{"formula": "Cu(O2)F3", "sg": "P2/m, monoclinic", "xc": "r2SCAN+rVV10", "Bader partial charge averaged over Cu sites [e]": 1.72, "Bader partial charge averaged over O sites [e]": 0.06, "Bader partial charge averaged over F sites [e]": -0.61}